Calculated properties

BaSiP2 (space group I-42d) by r2SCAN => calculated minimum direct energy gap 1.11 eV
half-Heusler YNiSb(1 0 0) surface, spin-paired calculation by r2SCAN => surface energy σ 1.29 J/m^2
Ac2ZnTiO6 (space group Fm-3m) by r2SCAN => V/N 12.7 Å³/atom
AlOCl(0 0 1) surface (space group Pmmn) by HSE06, with the vacuum from r2SCAN+rVV10 => E_vac − E_VBM (HSE06) 8.83 eV, electron affinity χ calculated with HSE06 1.42 eV